Simulation summary

At the r2SCAN level, LuBi2O4Br (space group P4/mmm) (at 600 K) shows an a-axis lattice thermal conductivity of a single 100 nm grain of 3.4 W/mK, a lattice thermal conductivity along the b axis within a single 100 nm grain of 3.4 W/mK and a κ$_{L}$ along c in a single 100 nm grain of 0.58 W/mK. At the r2SCAN level, MgCa$_{2}$S$_{3}$ (space group P-3m1) (calculated at 600 K) shows an a-axis lattice thermal conductivity of a single 100 nm grain of 3.4 W/mK, a lattice thermal conductivity along the b axis within a single 100 nm grain of 3.4 W/mK and a κ$_{L}$ along c in a single 100 nm grain of 3.7 W/mK. At the r2SCAN+U level, O3-sodium cobalt oxide (space group R-3m) (calculated at 600 K) shows an a-axis lattice thermal conductivity of a single 100 nm grain of 18 W/mK, a lattice thermal conductivity along the b axis within a single 100 nm grain of 18 W/mK and a κ$_{L}$ along c in a single 100 nm grain of 4.9 W/mK. According to r2SCAN, Eu2SiO3Cl2 (space group I4/m) (at 300 K) has an a-axis lattice thermal conductivity of a single 100 nm grain of 0.65 W/mK, a lattice thermal conductivity along the b axis within a single 100 nm grain of 0.65 W/mK and a κ$_{L}$ along c in a single 100 nm grain of 0.70 W/mK.